r2SCAN+rVV10 gives the (01-15) face of BaAlC (barium aluminum carbide) [R-3m] a vacuum work function of 2.58 eV.
DFT-r2SCAN gives the (001) surface of Cu3AuO4 [P2/m] a vacuum work function of 6.03 eV.
DFT-r2SCAN predicts that the (110) face of AcIr2Si2 (actinium iridium silicide) [P21/c] has a vacuum work function of 3.00 eV.
DFT-r2SCAN predicts that the (130) surface of Pt5Ga3 [Cmmm] has a vacuum work function of 4.65 eV.
DFT-r2SCAN gives Ni4GeP(111) surface [Pnma] (spin-restricted) a vacuum work function of 4.86 eV.
DFT-r2SCAN gives the (111) face of Mo3Ni20B6 (molybdenum nickel boride) [Fm-3m] (spin-restricted) a vacuum work function of 4.99 eV.
DFT-r2SCAN predicts that the (110) face of Hf2ZrGe3 (hafnium zirconium germanide) [Pnma] has a vacuum work function of 4.42 eV.
r2SCAN+rVV10 gives intermetallic Sr3Pt2(0001) surface [R-3] a vacuum work function of 2.56 eV.
DFT-r2SCAN predicts that intermetallic Li4Ir3Al5(100) surface [Imm2] has a vacuum work function of 4.21 eV.
DFT-r2SCAN predicts that the (100) surface of Y3Cu2Al9 [Immm] has a vacuum work function of 4.00 eV.
DFT-r2SCAN gives the (010) surface of Fe8Ga [C2/m] a vacuum work function of 4.76 eV.
DFT-r2SCAN predicts that the (011) face of NbMoN3 (niobium molybdenum nitride) [Cmcm] has a vacuum work function of 4.87 eV.
DFT-r2SCAN gives intermetallic Co2FeAl(111) surface [P4/mmm] a vacuum work function of 4.80 eV.
DFT-r2SCAN predicts that intermetallic Fe2CoPt(101) surface [P4/mmm] has a vacuum work function of 4.54 eV.
DFT-r2SCAN gives intermetallic Fe5Ni3(111) surface [P4/mmm] a vacuum work function of 4.67 eV.
DFT-r2SCAN gives the (100) surface of ScCoRhGa [F-43m] a vacuum work function of 3.95 eV.
r2SCAN+rVV10 gives the (103) face of LaIr2Si2 (lanthanum iridium silicide) [I4/mmm] a vacuum work function of 3.90 eV.
DFT-r2SCAN predicts that intermetallic Ca2Pt(100) surface [Pnma] has a vacuum work function of 2.78 eV.
r2SCAN+rVV10 predicts that the (01-12) surface of CaMgCu2P2 [P-3m1] has a vacuum work function of 3.61 eV.
DFT-r2SCAN gives the (211) surface of Rh2Bi [Fm-3m] a vacuum work function of 4.11 eV.
DFT-r2SCAN gives the (110) face of VMnFeSi (vanadium manganese iron silicide) [F-43m] (spin-restricted) a vacuum work function of 4.73 eV.
DFT-r2SCAN gives the (101) face of MgRuB2 (magnesium ruthenium boride) [Pnma] a vacuum work function of 3.53 eV.
DFT-r2SCAN predicts that titanium disilicide(105) surface [I4/mmm] has a vacuum work function of 4.04 eV. In the lab, TiSi2 (Fddd) shows a work function of 3.95 eV.
DFT-r2SCAN predicts that the (111) surface of TaZnGa2 [P4/mmm] has a vacuum work function of 4.50 eV.
DFT-r2SCAN predicts that intermetallic YRh5(11-21) surface [P6/mmm] has a vacuum work function of 4.51 eV.
DFT-PBEsol predicts that intermetallic NbNi8(110) surface [I4/mmm] has a vacuum work function of 4.90 eV.
DFT-r2SCAN gives the (321) face of Zr2NbGe2 (zirconium niobium germanide) [Immm] a vacuum work function of 4.06 eV.
r2SCAN+rVV10 predicts that Ge3Te4(01-15) surface [R-3m] has a vacuum work function of 4.65 eV.
DFT-r2SCAN predicts that the (001) face of Mo3Ge (molybdenum germanide) [P4/nmm] has a vacuum work function of 4.47 eV.
DFT (LDA) predicts that the (30-31) face of Zr3N (zirconium nitride) [P6322] has a vacuum work function of 3.35 eV.
DFT-r2SCAN gives intermetallic NbMn(110) surface [Pm-3m] (spin-restricted) a vacuum work function of 4.54 eV.
DFT-r2SCAN gives intermetallic Sc5Ir4Ga(121) surface [P4/m] a vacuum work function of 3.70 eV.